First-principles data

Calculations on Cu2CoSiS4 (I-42m) with r2SCAN+rVV10 yield a bulk modulus B of 92 GPa.
With DFT-PBEsol, we obtain for Ta2OsB2 (Pmmn) a G of 176 GPa and a Young's modulus (Y) of 445 GPa.
With DFT-r2SCAN, we obtain for the (010) surface plane of SrReO4 (Ama2) an adsorption energy of intact H2 (r²SCAN) of -0.07 eV.
Calculations on Hf4Os5Si (P4/mmm) with DFT-r2SCAN yield a G of 113 GPa and a Young's modulus (Y) of 293 GPa.
With DFT-r2SCAN, we obtain for MgTiGe3O9 (R-3) a calculated minimum direct energy gap of 3.01 eV.
Calculations on Co3IrGe3Sb6Se3 (R3) with r2SCAN+rVV10 yield a bulk modulus B of 102 GPa.
With DFT-PBEsol, we obtain for the (11-22) surface plane of AlB2-type magnesium diboride a γ_surf of 2.08 J/m^2.
With r2SCAN, against HSE06's band edges, we obtain for Be_Al in ZnGaAlGeN4 (I-4) an acceptor level above the VBM of 0.64 eV and a depth of the defect's deepest level from the nearer band edge of 0.64 eV.
Calculations on CsBaF3 (Pnma) with DFT-r2SCAN yield a G of 11 GPa and a Young's modulus (Y) of 31 GPa.
Calculations on FeNiSi (Pnma) with DFT-r2SCAN yield a magnetization M of 0.00 Bohr magnetons per atom.
Calculations on CeTi2O6 (C2/m) with DFT-r2SCAN yield a density ρ of 4.92 g/cm³, a signed distance to the hull of all other phases (positive above) of 5 meV/atom and a cohesive energy of 6.83 eV per atom.
Calculations on the (101) surface of Cu6SnWS8 (P-4m2) with DFT-r2SCAN yield a γ_surf of 0.49 J/m^2.